Calculated properties

According to RPBE//rev-vdW-DF2, the reaction Ni(CH2CHCH2)(Cp)* → Ni(Cp)* + CH2CHCH2* on Si-terminated NiSi2(111) precovered with 2.6 N(CH3)2 per nm² (1.15 nm² cell) has an energy of the transition state relative to the gas-phase reactant of 1.10 eV and an energy of the transition state less that on the clean surface, both relative to the gas of 1.29 eV. According to HSE06-D3(BJ)//r²SCAN+rVV10, the reaction Y(HCOO)3* → Y vacancy + Y(HCOO)3(g) at a top Y atom (originally bonded to 3 O and 3 F) on fluorinated Y₂O₃(111) surface of the bixbyite phase at a F coverage of 3.1 nm⁻² (1.94 nm² cell) (remark: not checked against measurements; a state may be metastable) has a desorption energy of the etch product of 7.60 eV. According to HSE06, the C_Al–Zn_Al center in sapphire (Al₂O₃) (charge +3, spin 3/2, about C3 symmetry, nucleus: Al with 6 O at 1.81 to 1.98 Å, 1.94 Å from the atom with the most spin, mean of 3 alike) (remark: a state with opposed spins is lower; the ground state is unsure; the isotropic part lacks core polarization) has a principal ²⁷Al hyperfine value (smallest in size) of -5.21 MHz, a principal ²⁷Al hyperfine value (middle in size) of -6.57 MHz and a principal ²⁷Al hyperfine value (largest in size) of -6.82 MHz. At the HSE06 level, the La_Hf–W_Hf center in monoclinic HfO₂ [P2₁/c] (in its lowest form at each charge) (remark: the supercell may bias an open shell's anisotropy; not checked against measurements) shows a transition level above the valence band top at a hydrostatic volume change of -1.5% (0/-1) of 3.801 eV, a transition level above the valence band top at a hydrostatic volume change of +1.5% (0/-1) of 3.682 eV, a transition level above the valence band top at +2% biaxial strain in the (001) plane (0/-1) of 3.631 eV, a transition level above the valence band top at -1% strain under uniaxial stress along [100] (0/-1) of 3.779 eV and a transition level above the valence band top at +1% strain under uniaxial stress along [100] (0/-1) of 3.677 eV. At the HSE06 ΔSCF on r²SCAN geometries level, Ga on Zr's site next to Si on Zr's site in monoclinic ZrO2 [P21/c] (charge -1, atom: O with 1 Si at 1.66 Å, 1 Ga at 2.03 Å and 1 Zr at 2.15 Å, 1.7 Å from the defect) (remark: such values missed their lab check) shows a core-level O 1s binding-energy shift (relative to the same site in the perfect crystal) of 0.73 eV and a core-level O 1s binding-energy shift (relative to the mean over O's sites in the perfect crystal) of 0.48 eV. According to r²SCAN, the asymmetric Σ17 (1 5̄ 5)/(7̄ 1̄ 1) boundary between fluorite CoSi₂ grains misoriented by 61.9° with carbon in interstitial boundary sites (site ranked 2 of 107 from the most stable by a learned potential, 0.99 solute atoms per nm²) (remark: not checked against measurements; may depend on the cell's size) has a segregation energy from its most stable site in bulk CoSi2 (negative if bound) of -0.70 eV. According to HSE06-D3(BJ)//r²SCAN+rVV10, the reaction N-InMe2* + N2H4 → N-InMe(NHNH2)* + CH4 (co-reactant's ligand exchange; following N-H* + InMe3 → N-InMe2* + CH4; the grafted In is bonded to one N and two NH2 of the surface) on β-Si3N4(0001) with 6.0 NH2 and 6.0 NH per nm² (1.50 nm² cell) (remark: r2SCAN+rVV10 missed its lab check on barriers) has a transition-state energy (relative to the separated reactants) of 0.83 eV and a reverse barrier (from the adsorbed products) of 1.49 eV. At the harmonic transition-state theory on rev-vdW-DF2 level, the reaction Co(iPr-amd)2* → Co(CH3CH(CH3)NC(CH3)NC(CH3)CH3)(iPr-amd)* + H* on Co/Si-terminated CoSi(100) precovered with 5.1 Cl per nm² (1.56 nm² cell, iPr-amd: N,N'-diisopropylacetamidinate) (remark: this method missed its lab check on clean surfaces' barriers; includes a transfer of charge that depends on the cell, and is probably overstated; may be too fast, as any rise to the separated fragments isn't counted) shows a log10 of the forward rate constant in s⁻¹ (200 °C) of 1.5, a log10 of the forward rate constant in s⁻¹ (300 °C) of 3.2 and a log10 of the forward rate constant in s⁻¹ (400 °C) of 4.5.